Calculated properties

Zr4RhPdP2 [#6] by GGA-PBEsol => mass per unit volume 7.524 g/cm3, mean nearest-neighbour (NN) spacing 2.579 Å, lattice constant a 5.335 Å, lattice parameter b 3.745 Å, unit-cell edge length c 7.498 Å, angle between the a and c axes of the conventional cell 110.4 °
Sn2H7N3O2 [P-1] by r²SCAN+D3(BJ) => mass per unit volume 3.179 g/cm3, mean nearest-neighbour (NN) spacing 1.388 Å, lattice parameter b 7.153 Å, unit-cell edge length c 10.28 Å, average of the 2 shortest interatomic distances from the Sn site 1.707 Å
Sr2RuAlS6 [#225] by r²SCAN => mass per unit volume 3.954 g/cm3, mean nearest-neighbour (NN) spacing 2.543 Å, lattice constant a 9.408 Å, average of the 2 shortest interatomic distances from the S site 2.352 Å
LiBi [#221] by r²SCAN => mass per unit volume 7.707 g/cm3, mean nearest-neighbour (NN) spacing 3.115 Å, lattice constant a 3.597 Å, min. NN distance for Bi 3.115 Å; vs expt.: LiBi (tetragonal, P4/mmm): density 7.43 g/cm³ (X-ray)
Yb2H3Br [#164] by GGA-PBEsol => mass per unit volume 8.838 g/cm3, mean nearest-neighbour (NN) spacing 2.358 Å, lattice constant a 3.776 Å, unit-cell edge length c 6.527 Å, average of the 4 shortest interatomic distances from the Yb site 2.197 Å
C22H15Br2O6P [#1] by rVV10 => mass per unit volume 1.799 g/cm3, mean nearest-neighbour (NN) spacing 1.209 Å, lattice constant a 7.895 Å, lattice parameter b 8.303 Å, unit-cell edge length c 9.481 Å, avg. 1NN shell distance (Br site) 1.963 Å
SnZnS2 [#156] by rev-vdW-DF2 => mass per unit volume 4.343 g/cm3, mean nearest-neighbour (NN) spacing 2.461 Å, lattice constant a 3.823 Å, unit-cell edge length c 15.00 Å, average of the 3 shortest interatomic distances from the S site 2.461 Å
AgNbO3 [R-3] by r²SCAN => mass per unit volume 6.126 g/cm3, mean nearest-neighbour (NN) spacing 2.001 Å, lattice constant a 5.359 Å, unit-cell edge length c 16.27 Å, average of the 3 shortest interatomic distances from the Nb site 1.901 Å; vs expt.: AgNbO3 (perovskite type): density 6.782 g/cm³ (X-ray cell volume)
Y5AsSe4 [#71] by r²SCAN => mass per unit volume 5.768 g/cm3, mean nearest-neighbour (NN) spacing 2.869 Å, lattice constant a 4.088 Å, lattice parameter b 5.762 Å, unit-cell edge length c 20.42 Å, average of the 6 shortest interatomic distances from the Y site 2.887 Å
Mo4Ir [#87] by r²SCAN => mass per unit volume 12.43 g/cm3, mean nearest-neighbour (NN) spacing 2.660 Å, lattice constant a 6.936 Å, unit-cell edge length c 3.200 Å, average of the 14 shortest interatomic distances from the Ir site 2.902 Å
In3Ga2P2Bi3 [#160] by r²SCAN => mass per unit volume 6.348 g/cm3, mean nearest-neighbour (NN) spacing 2.657 Å, lattice constant a 4.403 Å, unit-cell edge length c 54.83 Å, average of the 4 shortest interatomic distances from the Bi site 2.796 Å
GeH2Br2 (dibromogermane) [#12] by r²SCAN+rVV10 => mass per unit volume 3.283 g/cm3, mean nearest-neighbour (NN) spacing 1.984 Å, lattice constant a 6.898 Å, lattice parameter b 3.985 Å, angle between the a and c axes of the conventional cell 104.9 °, average of the 4 shortest interatomic distances from the Br site 2.901 Å
Zn4Sb2S [#139] by r²SCAN => mass per unit volume 5.688 g/cm3, mean nearest-neighbour (NN) spacing 2.421 Å, lattice constant a 4.883 Å, unit-cell edge length c 13.15 Å, average of the 2 shortest interatomic distances from the Zn site 2.438 Å
Li2BaCrO4 [#121] by HSE06 => mass per unit volume 4.283 g/cm3, mean nearest-neighbour (NN) spacing 1.956 Å, lattice constant a 5.386 Å, unit-cell edge length c 7.142 Å, average of the 8 shortest interatomic distances from the Ba site 2.750 Å
ordered GaSe0.5S0.5 [#187] by r²SCAN+D3(BJ) => mass per unit volume 4.526 g/cm3, mean nearest-neighbour (NN) spacing 2.391 Å, lattice constant a 3.666 Å, unit-cell edge length c 15.79 Å, average of the 4 shortest interatomic distances from the Ga site 2.402 Å
Cu2In3Bi2 [C2/m] by r²SCAN => mass per unit volume 9.016 g/cm3, mean nearest-neighbour (NN) spacing 2.792 Å, lattice constant a 14.49 Å, lattice parameter b 3.291 Å, unit-cell edge length c 6.873 Å, angle between the a and c axes of the conventional cell 91.52 °
CdMn2GeO6 [R3] by r²SCAN => mass per unit volume 6.022 g/cm3, mean nearest-neighbour (NN) spacing 1.934 Å, lattice constant a 5.068 Å, unit-cell edge length c 14.54 Å, average of the 6 shortest interatomic distances from the Cd site 2.319 Å
CO2 (carbon dioxide) [#225] by r²SCAN+rVV10 => mass per unit volume 3.320 g/cm3, mean nearest-neighbour (NN) spacing 1.926 Å, min. NN distance for C 1.926 Å; vs expt.: CO2 (cubic, Pa-3): density 1.56 g/cm³ (194 K)
Sc5Co4Sb [P4/mmm] by GGA-PBEsol => mass per unit volume 5.978 g/cm3, mean nearest-neighbour (NN) spacing 2.700 Å, lattice constant a 3.077 Å, unit-cell edge length c 17.08 Å, average of the 12 shortest interatomic distances from the Sb site 3.168 Å
Ta6MoCo5 [Immm] by r²SCAN (remark: not the ground state) => mass per unit volume 13.71 g/cm3, mean nearest-neighbour (NN) spacing 2.665 Å, lattice constant a 4.389 Å, lattice parameter b 6.198 Å, unit-cell edge length c 13.15 Å, average of the 14 shortest interatomic distances from the Ta site 2.863 Å
Ti5V [Amm2] by r²SCAN => mass per unit volume 4.839 g/cm3, mean nearest-neighbour (NN) spacing 2.761 Å, lattice constant a 4.377 Å, lattice parameter b 3.191 Å, unit-cell edge length c 14.26 Å, average of the 14 shortest interatomic distances from the V site 2.965 Å
RuBi4Br2 [#87] by HSE06+D3 => mass per unit volume 8.172 g/cm3, mean nearest-neighbour (NN) spacing 2.848 Å, lattice constant a 11.50 Å, unit-cell edge length c 6.745 Å, average of the 2 shortest interatomic distances from the Br site 2.979 Å
MnGeSe4 [#10], spins alternating (001) planes by rev-vdW-DF2 => mass per unit volume 5.673 g/cm3, mean nearest-neighbour (NN) spacing 2.476 Å
NpI3 (neptunium triiodide) [#176] by GGA-PBEsol (remark: not the ground state) => mass per unit volume 7.158 g/cm3, mean nearest-neighbour (NN) spacing 3.206 Å, lattice constant a 8.548 Å, unit-cell edge length c 4.530 Å, average of the 11 shortest interatomic distances from the I site 3.650 Å; vs expt.: NpI3 (orthorhombic, Cmcm): density 6.82 g/cm³